Calculated properties

* KNaNb2O6 (space group P4mm), 1 + 1 superlattice: DFT (r2SCAN) V/N 12.7 Å³/atom
* LaYRh2In4 (space group Amm2), 1 + 1 superlattice: DFT (r2SCAN) computed energy gap 0.00 eV
* As1 Hf1 Ti1 (space group I4/mmm), superlattice with a 1 + 1 repeat: DFT (r2SCAN) V/N 17.9 Å³/atom
* Ge1 Ni1 Ti1 (space group Pnma): DFT (PBEsol) formation enthalpy -0.75 eV atom⁻¹